At the PBE level, BaAlSi in P-6m2 shows a density of 3.83 g/cm^3, a decomposition energy (negative if stable) of -29 meV/atom, an atomisation energy per atom of 3.69 eV atom⁻¹ and a D(EF) of 0.53 per eV per atom. According to PBE, GaNb7Ti2 in P4/mmm has a density of 7.70 g/cm^3, a decomposition energy (negative if stable) of 15 meV/atom, an atomisation energy per atom of 6.33 eV atom⁻¹ and a D(EF) of 1.33 per eV per atom.